Within LDA, Nb(Mo) in TaWMo2Se8 (Imm2, orthorhombic) (1 in 4) (remark: doubtful: it includes the strain energy of another functional's geometry) is found to have a ΔE_sub of -0.62 eV.
Ti(Rh)^0 in TiRhCo2 (P4/mmm, tetragonal) (32-atom cell, from the pure elements) was studied in OFR2 (remark: doubtful: it includes the strain energy of another functional's geometry), where its formation energy E_f equals 0.42 eV.